Calculated properties

Task: estimate the DFT-r2SCAN result for orthorhombic MnNi4Ir in No. 65.
Answer: net moment 1.1 μB per atom

Q: What does r²SCAN+U+rVV10 give for TlCaMnBr5 in C2/c?
A: The net moment is 0.0 μB per atom.

Task: estimate the r²SCAN+rVV10 result for rhombohedral Tl3CrU3S8 in No. 166.
Answer: net moment 0.7 μB per atom

Q: What does r²SCAN+U+rVV10 give for monoclinic CsTlFe2Cl6 in No. 15?
A: The net moment is 0.0 μB per atom.

Task: estimate the DFT-r2SCAN result for rhombohedral KCrSeS in No. 160.
Answer: net moment 0.8 μB per atom

Q: What does r²SCAN+rVV10 give for triclinic C32H28Cu2N4O12 in No. 2?
A: The net moment is 0.0 μB per atom.

Task: estimate the r²SCAN+U result for K2Mn(SO4)F3 in Pbcn.
Answer: net moment 0.0 μB per atom

Q: What does r²SCAN+U give for BiNiCrO5 in P-1?
A: The net moment is 0.1 μB per atom.